DFT-r2SCAN gives the (100) surface of Ca2Cd2P3 [C2/m] a specific surface energy of 0.69 J m⁻². r²SCAN+U predicts that the (210) surface of MgGaVO4 [P4122] has a specific surface energy of 1.68 J m⁻². r²SCAN+rVV10 gives tetragonal ScZr2Sb(221) surface [P42/mmc, no. 131] a specific surface energy of 1.53 J m⁻². RPBE predicts that hexagonal PtCd2In(11-20) surface [P63/mmc, no. 194] (remark: perhaps lowered by a distortion) has a specific surface energy of 0.54 J m⁻². DFT-r2SCAN predicts that the (103) surface of BeCdSn2P4 [I-4] (remark: may be polar) has a specific surface energy of 0.85 J m⁻². DFT-r2SCAN gives tetragonal Ga16MoTe7Se32(110) surface [I4/m, no. 87] (remark: may be polar) a specific surface energy of 0.43 J m⁻². DFT-r2SCAN predicts that rhombohedral MgCdTe2(11-20) surface [R3m, no. 160] has a specific surface energy of 0.33 J m⁻². DFT-r2SCAN predicts that the (110) surface of V5Si3 [I4/mcm] has a specific surface energy of 2.70 J m⁻².